Calculated properties

1. PtSCl₂ in P1̄, triclinic, (100) plane strained biaxially by +2.4%, remaining dimensions unchanged: DD-RSH-CAM calculated E_gap 3.63 eV
2. InOBr in Pmmn, on the lattice of TlOBr: DSH calculated E_gap 4.19 eV